First-principles data

- V6GaSi (vanadium gallium silicide) in Pm-3, no. 200, (110) face, terminated by a half-occupied layer of V over 2 V and GaSi: DFT-r2SCAN outward relaxation of surface V atoms relative to the slab center -0.24 Å
- AgBi2F12 in P-1, (100) surface, ending in F over 2 F: r2SCAN+rVV10 outward relaxation of surface F atoms relative to the slab center 0.03 Å
- BaSr5Te6 (barium strontium telluride) in C2/m, no. 12, (10-1) face, terminated by BaSr5Te6 over BaSr5Te6: r2SCAN+rVV10 outward relaxation of surface Te atoms relative to the slab center 0.04 Å, outward relaxation of surface Ba atoms relative to the slab center 0.04 Å, outward relaxation of surface Sr atoms relative to the slab center -0.11 Å
- HfTaFe4 intermetallic in F-43m, no. 216, (110) face, terminated by a half-occupied layer of Fe over HfTaFe2: DFT-r2SCAN outward relaxation of surface Fe atoms relative to the slab center -0.10 Å
- SrAu5 in P6/mmm, (10-10) surface, ending in half a plane of Au over Au: DFT-r2SCAN outward relaxation of surface Au atoms relative to the slab center -0.24 Å
- Rb2TeSe2(010) surface in Cmc21, no. 36, terminated by Rb over Rb and 2 Se: r2SCAN+rVV10 outward relaxation of surface Rb atoms relative to the slab center -0.20 Å
- CeAu4Si2 (cerium gold silicide) in Cmmm, no. 65, (010) face, terminated by 2 Au over Si: DFT-r2SCAN outward relaxation of surface Au atoms relative to the slab center -0.11 Å
- orthorhombic Y3Ge5(010) surface, terminated by Ge over Y: DFT-r2SCAN outward relaxation of surface Ge atoms relative to the slab center -0.01 Å